Task: estimate the GGA-PBEsol result for (40-43)[1-210] STGB in hcp Ru (remark: not checked against measurements).
Answer: interfacial work of separation 5.18 J m⁻²

Q: What does ωB97M-V//ωB97X-D3(BJ) give for gaseous MoOCl2(NMe3) (name: dichlorooxo(trimethylamine)molybdenum) (remark: not checked against measurements; a ground state's spin is unsure)?
A: The adiabatic ionization potential is 7.18 eV.

Q: What does DD-PBE0 on HSE06 geometries give for Cuᵢ in alpha-Al₂O₃ (R-3c, #167) (charge 0, spin 1/2, about C1 symmetry, nucleus: Cu with 6 O at 2.01 to 2.35 Å and 2 Al at 2.12 to 2.28 Å, part of the defect, 2.12 Å from the atom with the most spin) (remark: this charge is never the stable one)?
A: The net unpaired spin inside the atomic Voronoi polyhedron is 0.234 electrons.

Task: estimate the r2SCAN-D4/SMD//B3LYP-D4 result for the aqueous cleavage of the Ge-Ge bond of Ge(GeH3)(OH)2-GeH3 (a cluster model of germanium) by HCl (3 further explicit waters, etchant at 1 mol/L, its parts already together, direct path with no adduct) (remark: this method missed its lab check).
Answer: Gibbs free energy of association of the separated reactants into the reactant complex at 25 °C 4.7 kJ mol⁻¹, ΔG‡ of the first step (concerted Ge–Cl formation and Ge–Ge cleavage) measured from the separated reactants at 25 °C 123.7 kJ mol⁻¹, relative Gibbs energy ΔG of the intermediate (bond cleaved, incoming group bound to the central atom, 25 °C, separated reactants as zero) 115.0 kJ mol⁻¹ and Gibbs free energy of the product complex relative to the separated reactants at 25 °C -4.0 kJ mol⁻¹

Task: estimate the r²SCAN result for a Ga atom (neighbours O at 1.87, 1.89 and 1.91 Å; H at 1.56 Å; nearest metal In at 2.91 Å; 1.53 Å from the defect) at an O vacancy holding one H (charge +1; as H on metal; the missing O was bonded to 1 Ga and 2 Zn; nearest metals Ga at 1.5 Å, Zn at 2.0 Å, Zn at 2.6 Å, Ga at 2.9 Å and Ga at 2.9 Å) in a-InGaZnO₄ (cooling rate 3 K/ps) (remark: not checked against measurements; a learned potential made the glass; includes a lasting rearrangement of the glass; without the cell's charged background, about 0.2 eV higher per unit of positive charge; with the core hole its sign may differ).
Answer: initial-state ΔBE(Ga 1s) vs. the Ga mean in the defect-free film 0.23 eV and initial-state Ga 1s core-level binding energy shift relative to the same atom in the defect-free structure 0.45 eV

Task: estimate the PBEsol + Boltzmann transport with a constant relaxation time result for HfNi₂Si₂ (I4/mmm, #139) (relaxed using the r2SCAN functional) (remark: the same calculation in r2SCAN missed its lab check on Hall coefficients for a constant mean free path).
Answer: weak-field ordinary Hall coefficient at 295 K with the magnetic field along the a axis 1.31 ×10⁻¹⁰ m³/C, ordinary Hall coefficient R0 in the low-field limit (T = 295 K, H ∥ c, negative for electrons) 0.315 ×10⁻¹⁰ m³/C and directional mean of the ordinary Hall coefficient for ωcτ ≪ 1 at 295 K (RH < 0 for electrons) 0.979 ×10⁻¹⁰ m³/C

Q: What does transition-state theory on optB88-vdW//r2SCAN+rVV10 (no better than guessing on published processes) give for the initial uptake of Mo(CO)6 after the inhibitor methanesulfonic acid (100 Pa; a layer with a one-molecule gap in each cell wherever it stays) on bare Mo(110) versus amorphous Si3N4 with 4.3 NH2 and 4.3 NH per nm² (precursor at 10 Pa) (remark: r2SCAN+rVV10 missed its lab check on sticking probabilities; first steps on ideal surfaces, not a film's selectivity; one patch of a glass that a learned potential made; the slab has a lower form; this approach missed its lab check on selectivity; uptake on Mo(110) may be too low; uptake on Si3N4 may be too high)?
A: The base-10 logarithm of the uptake rate on Mo(110) relative to Si₃N₄ at 350 °C is -1.1.

Task: estimate the r²SCAN result for an In atom (bonded to 6 O; 3.53 Å from the defect) at an O vacancy holding one H (charge -1; as H on metal; the missing O was bonded to 3 In and 1 Zn; nearest metals Zn at 1.7 Å, In at 2.1 Å, In at 2.4 Å, In at 2.5 Å and In at 3.5 Å) in amorphous multicomponent oxide with In, Ga and Zn cations in a mole ratio of 3:1:2 (remark: not checked against measurements; a learned potential made the glass; it may ionize in a larger cell; metals trap two of the electrons, and in HSE06 such forms are almost never as stable as charge +1; without the cell's charged background, about 0.2 eV higher per unit of positive charge; with the core hole its sign may differ).
Answer: initial-state ΔBE(In 1s) vs. the In mean in the defect-free film -0.16 eV and initial-state In 1s core-level binding energy shift relative to the same atom in the defect-free structure -0.32 eV

Task: estimate the r²SCAN result for an O atom (bonded to 2 In and 1 Ga; 2.89 Å from the defect) at an O vacancy holding one H (charge -1; as H on metal; the missing O was bonded to 3 In; nearest metals In at 1.7 Å, In at 2.1 Å, In at 2.3 Å, Ga at 3.0 Å and Zn at 3.1 Å) in amorphous multicomponent oxide with In, Ga and Zn cations in a mole ratio of 4:2:3 (remark: such values missed their lab check; a learned potential made the glass; it may ionize in a larger cell; metals trap two of the electrons, and in HSE06 such forms are almost never as stable as charge +1).
Answer: ¹⁷O C_Q 5.40 MHz and asymmetry parameter η of the electric field gradient tensor 0.35

Task: estimate the PBE0-D3(BJ) result for the gas-phase reaction Zr(NMe2)2(OH)2 → Zr(NMe2)2(OH) + OH (remark: not checked against measurements).
Answer: reaction enthalpy for bond cleavage at 298 K 505.5 kJ mol⁻¹ and reaction entropy change at 298 K, 1 bar 138 J/(mol K)

Q: What does r2SCAN on PBEsol geometries give for randomly placed O atoms on N sites in Ta2N (P-3m1) (3.0 per 100 lattice sites, or 9% of the N sites)?
A: The density of states at the Fermi level is 0.40 states/(eV atom).

Q: What does HSE give for Mo on Ga's site in wurtzite GaN (P63mc) (net spin 0 μB at charge +3 and 1 μB at charge +2)?
A: The trap level Et − Ev (+3/+2) is 0.85 eV and the trap depth Ec − Et (+3/+2) is 2.36 eV.